Computed values

According to r2SCAN, the Al_N defect in w-AlN (in the q = +2 charge state) (remark: such values missed their lab check) has a N 1s initial-state CLS (binding-energy scale, perfect-crystal reference) of one atom at a distance of 3.5 Å from the defect centre of 0.81 eV and a N 1s initial-state CLS (binding-energy scale, perfect-crystal reference) of one atom at a distance of 4.5 Å from the defect centre of 1.93 eV.